At the DFT (PBEsol) level, a Zr_Ti center (site 2 of 2) in FeMnO₆Ti₂ (space group R3) (1/8 substitution) (remark: not the ground state) shows an average DOS within approximately ±0.4 eV of the Fermi level of 0.419 states/eV per atom, an electron spin polarization in an energy window around EF of -63.75 %, a net magnetic moment of the simulation cell (spin only) of 36 μ_B and a maximum local spin moment of 3.818 μ_B.
At the DFT-LDA level, Ge₃Ni₂PdPtSi (space group Pm) shows an average DOS within approximately ±0.4 eV of the Fermi level of 0.285 states/eV per atom.
At the DFT-LDA level, NbS₈W₃ (space group Pmm2) shows an average DOS within approximately ±0.4 eV of the Fermi level of 0.228 states/eV per atom.
At the DFT (PBEsol) level, a Zr_Ti center in ordered Hf₀.₅Ti₀.₅GeSi (space group F222) (1/6 substitution) shows an average DOS within approximately ±0.4 eV of the Fermi level of 0.348 states/eV per atom.
According to r2SCAN meta-GGA, a neutral Ce-on-Mn antisite in CeMn2Ge2 (space group I4/mmm) (25-atom cell) (remark: doubtful) has an average DOS within approximately ±0.4 eV of the Fermi level of 1.052 states/eV per atom, an electron spin polarization in an energy window around EF of -39.41 %, a net magnetic moment of the simulation cell (spin only) of 19.18 μ_B and a maximum local spin moment of 2.850 μ_B.
At the r2SCAN meta-GGA level, Al₅Co₂Cu₂Ni (space group P4mm) shows an average DOS within approximately ±0.4 eV of the Fermi level of 0.303 states/eV per atom, an electron spin polarization in an energy window around EF of 10.51 % and a maximum local spin moment of 0.707 μ_B.
According to AM05, CN₂NbTi₂ (space group Immm) has an average DOS within approximately ±0.4 eV of the Fermi level of 0.365 states/eV per atom.
According to GFN1-xTB (tight binding), a neutral Mo_Se center (site 2 of 4) in Mo₃S₄Se₄Ta (space group P3m1) (simulation box of 36 atoms) (remark: doubtful: it relaxed to a cell whose proportions differ from the given one's by over 8%) has an average DOS within approximately ±0.4 eV of the Fermi level of 0.325 states/eV per atom.